Computed values

[DFT-r2SCAN] Sn2AlAg3Sr6 [C2], ε_[001] = +2%, uniaxial (remark: without LO-TO splitting): highest phonon wavenumber at q = 0 (without LO–TO splitting) = 216 cm⁻¹
[SevenNet-l3i5 (machine-learned potential)] ordered HfPtZn0.5Hg0.5 [C2/m], (001)-plane biaxial strain: +0.8% (remark: without LO-TO splitting): highest phonon wavenumber at q = 0 (without LO–TO splitting) = 212 cm⁻¹
[vdW-DF2] SnSe2 [I-42d], -1.5% uniaxial strain along [110] (remark: doubtful: it relaxed to a cell whose proportions differ from the given one's by over 8%; without LO-TO splitting): highest phonon wavenumber at q = 0 (without LO–TO splitting) = 205 cm⁻¹
[WC] PtPdH6 [R-3] (remark: without LO-TO splitting): highest phonon wavenumber at q = 0 (without LO–TO splitting) = 1979 cm⁻¹